DFT results

With RPBE, we obtain for the (110) face of tetragonal FeNi (P4mm, No. 99) (7.1 Å thick layer) a net magnetic moment μ of 1.7 Bohr magnetons per atom.

Calculations on NiAs-type CrTe (P6$_{3}$/mmc, No. 194) with HSE03 yield a net magnetic moment μ of 2.0 Bohr magnetons per atom. Experiment gives it a saturation moment per atom of 1.2 μB.